1. Ag4WO4 (I4/mmm), (001) surface, 9.7 Å film: DFT (PBE) (remark: doubtful: it includes the strain energy of another functional's geometry) surface energy 0.07 J/m^2
2. orthorhombic ordered Hf0.6Zr0.4N(0 1 0) surface (No. 71), 4.5 Å film: PET-OMAD-S (machine-learned potential) surface energy 1.45 J/m^2
3. monoclinic CsRbGa2S4(1 0 0) surface (No. 5), 10.6 Å film: PBE+D4 (remark: doubtful: it includes the strain energy of another functional's geometry) surface energy 0.27 J/m^2
4. TaSiC2 (P63mc), (11-20) surface, 8.0 Å film: DFT (PBEsol) surface energy 2.06 J/m^2
5. InGaAsSb (P3m1), (11-20) surface, 8.7 Å film: PET-OMat-S (machine-learned potential) surface energy 0.24 J/m^2
6. BaAg2SnS4 (I222), (001) surface, 8.3 Å film: DFT (PBE) surface energy 0.20 J/m^2
7. orthorhombic molybdenum tetraboride(1 1 0) surface (No. 71), 10.1 Å film: MACE-MPA-0 (machine-learned potential) surface energy 2.15 J/m^2
8. PtBi2 (I4/mmm), (100) surface, 10.2 Å film: MACE-MPA-0 (machine-learned potential) surface energy 0.44 J/m^2
9. rhombohedral TiNbC2(11-20) surface (No. 166), 9.3 Å film: DFT (PBEsol) surface energy 3.73 J/m^2
10. tetragonal Fe2PtPd(1 1 0) surface (No. 123), 5.8 Å film: EAM (force field) surface energy 2.18 J/m^2
11. monoclinic Ga3P2As(0 1 0) surface (No. 8), 5.8 Å film: DFT-LDA (remark: doubtful: it includes the strain energy of another functional's geometry) surface energy 0.94 J/m^2
12. trigonal ordered Sc0.5Ga0.5N(11-20) surface (No. 156), 10.2 Å film: PET-OMat-S (machine-learned potential) surface energy 1.27 J/m^2
13. alpha-quartz germanium oxide(0001) surface, 7.6 Å film: DFT-LDA (remark: doubtful: it includes the strain energy of another functional's geometry) surface energy 1.01 J/m^2
14. orthorhombic ordered Sn0.5Si0.5O2(1 0 0) surface (No. 31), 4.4 Å film: DFT (PBE) (remark: doubtful: it includes the strain energy of another functional's geometry) surface energy 1.59 J/m^2
15. rhombohedral PbCdSSe(11-20) surface (No. 160), 8.3 Å film: PET-MAD-S 1.6 (machine-learned potential) surface energy 0.32 J/m^2
16. chalcopyrite ZnSiAs2 (I-42d), (110) surface, 5.9 Å film: PET-OMat-S+D3(BJ) (machine-learned potential) surface energy 0.90 J/m^2